DFT results

Au$_{2}$Pd$_{5}$La (space group I4/mmm, #139) by r2SCAN → magnitude of the Au quadrupole coupling constant 4.89 MHz, highest ν$_{NQR}$(Au) 2.44 MHz
Al$_{2}$IrTa$_{3}$C (space group Fd$\bar{3}$m, #227) by r2SCAN → magnitude of the Ir quadrupole coupling constant 200 MHz, highest ν$_{NQR}$(Ir) 100 MHz
tetragonal IrV by r2SCAN → magnitude of the Ir quadrupole coupling constant 205 MHz, highest ν$_{NQR}$(Ir) 102 MHz
GaAu$_{3}$Ca (space group Pa$\bar{3}$, #205) by r2SCAN → magnitude of the Au quadrupole coupling constant 256 MHz, highest ν$_{NQR}$(Au) 133 MHz
Ir$_{4}$NiW$_{3}$ (space group I4/mmm, #139) by r2SCAN → magnitude of the Ir quadrupole coupling constant 9.17 MHz, highest ν$_{NQR}$(Ir) 4.71 MHz
Sr3Ir4Si4 (space group I-43m) by r2SCAN → magnitude of the Ir quadrupole coupling constant 109 MHz, highest ν$_{NQR}$(Ir) 54.4 MHz
AuGdSe$_{2}$ (space group P$\bar{4}$2$_{1}$m, #113) by r2SCAN → magnitude of the Au quadrupole coupling constant 136 MHz, highest ν$_{NQR}$(Au) 67.8 MHz
Sn$_{2}$IrCoLa$_{6}$ (space group C2/m, #12) by r2SCAN → magnitude of the Ir quadrupole coupling constant 287 MHz, highest ν$_{NQR}$(Ir) 144 MHz
CuIrLaSi$_{2}$ (space group I$\bar{4}$m2, #119) by r2SCAN → magnitude of the Ir quadrupole coupling constant 342 MHz, highest ν$_{NQR}$(Ir) 171 MHz
MoIrGa (space group I4mm) by r2SCAN → magnitude of the Ir quadrupole coupling constant 104 MHz, highest ν$_{NQR}$(Ir) 51.8 MHz
GeIrSe (space group P2$_{1}$/c, #14) by r2SCAN → magnitude of the Ir quadrupole coupling constant 291 MHz, highest ν$_{NQR}$(Ir) 147 MHz
La2PdPt4Zn3 (space group P-4m2) by r2SCAN → magnitude of the Pd quadrupole coupling constant 7.24 MHz, highest ν$_{NQR}$(Pd) 2.17 MHz
Hg$_{3}$RbF$_{9}$ (space group P6/mmm, #191) by r2SCAN → magnitude of the Hg quadrupole coupling constant 63.5 MHz, highest ν$_{NQR}$(Hg) 34.8 MHz
Ir$_{2}$Ni$_{4}$Co (space group C2/m, #12) by r2SCAN → magnitude of the Ir quadrupole coupling constant 45.9 MHz, highest ν$_{NQR}$(Ir) 24.7 MHz
HgCsSbCl$_{6}$ (space group P312, #149) by r2SCAN+rVV10 → magnitude of the Hg quadrupole coupling constant 1.51 MHz, highest ν$_{NQR}$(Hg) 0.753 MHz
Pt$_{9}$CrZr$_{2}$ (space group P4/mmm, #123) by r2SCAN → magnitude of the Cr quadrupole coupling constant 7.76 MHz, highest ν$_{NQR}$(Cr) 3.88 MHz
Ba5Mg2Zn (space group Pbam) by r2SCAN → magnitude of the Zn quadrupole coupling constant 9.53 MHz, highest ν$_{NQR}$(Zn) 2.81 MHz
ZnPdY$_{3}$ (space group Fmmm, #69) by r2SCAN → magnitude of the Zn quadrupole coupling constant 0.467 MHz, highest ν$_{NQR}$(Zn) 0.124 MHz
IrMnCuO$_{6}$ (space group P$\bar{1}$, #2) by r2SCAN+U → magnitude of the Ir quadrupole coupling constant 190 MHz, highest ν$_{NQR}$(Ir) 99.2 MHz
Pd$_{3}$IrLa$_{2}$Si$_{4}$ (space group P$\bar{4}$m2, #115) by r2SCAN → magnitude of the Ir quadrupole coupling constant 236 MHz, highest ν$_{NQR}$(Ir) 118 MHz
HfHg$_{3}$Se$_{2}$F$_{6}$ (space group P$\bar{3}$m1, #164) by r2SCAN → magnitude of the Hf quadrupole coupling constant 426 MHz, highest ν$_{NQR}$(Hf) 91.4 MHz
AuCsO$_{2}$ (space group Cmcm, #63) by r2SCAN → magnitude of the Au quadrupole coupling constant 189 MHz, highest ν$_{NQR}$(Au) 102 MHz
HgHf$_{2}$ (space group I4/mmm, #139) by r2SCAN → magnitude of the Hg quadrupole coupling constant 111 MHz, highest ν$_{NQR}$(Hg) 55.7 MHz
Sr2AuGa3Ge4 (space group P-4m2) by r2SCAN → magnitude of the Au quadrupole coupling constant 98.5 MHz, highest ν$_{NQR}$(Au) 49.2 MHz